First-principles data

ZrTiSi2Ge2 (P2) by PET-OMat-S (machine-learned potential) -> bulk modulus K 116 GPa